First-principles data

Calculations on HoBiSe3 (Pnma) with r2SCAN+rVV10 yield a density ρ of 7.10 g/cm3 and an energy above the lowest-energy combination of other phases of 26 meV/atom.

With the study of a defect in DD-RSH-CAM (with r2SCAN's lattice and size correction), we obtain for an Al-for-Si substitution in tetragonal SiS2 a DD-RSH-CAM donor ionization energy of 3.83 eV, a defect acceptor level above the VBM (DD-RSH-CAM) of 1.17 eV and a DD-RSH-CAM depth of the defect's deepest level from the nearer band edge of 1.17 eV.

Calculations on AuZn15Sn16Sb32 (P-4) (no spin) with HSEsol yield an E_f of -0.1 eV atom⁻¹.

With r2SCAN+rVV10, we obtain for Au(SeO3)Br (P-1) a mean longitudinal optical phonon energy ħω_LO of 45 meV.